At the r²SCAN level, TiTlSbO6 [No. 149] (remark: without LO-TO splitting) shows a highest optical phonon frequency at Γ of 663 1/cm.

At the r²SCAN level, Na3ScB2O6 [No. 58] (remark: without LO-TO splitting) shows a highest optical phonon frequency at Γ of 1418 1/cm.

At the r²SCAN level, VNaO3 [No. 11] (remark: without LO-TO splitting) shows a highest optical phonon frequency at Γ of 988 1/cm.

At the r²SCAN+D4 level, WO6S [No. 7] (remark: without LO-TO splitting) shows a highest optical phonon frequency at Γ of 1446 1/cm.

According to r²SCAN, ReVO6 [No. 146] (remark: without LO-TO splitting) has a highest optical phonon frequency at Γ of 1027 1/cm.

According to r²SCAN, Bi2Ca3 [No. 164] (remark: without LO-TO splitting) has a highest optical phonon frequency at Γ of 184 1/cm.

At the r²SCAN level, Sm3NbO7 [Amm2] (remark: without LO-TO splitting) shows a highest optical phonon frequency at Γ of 862 1/cm.

At the r²SCAN level, AlB2P3O12 [No. 5] (remark: without LO-TO splitting) shows a highest optical phonon frequency at Γ of 1237 1/cm.